Computed values

Q: What does AM05 give for spinel nickel indium sulfide?
A: The cell volume per atom is 20.0 A^3/atom.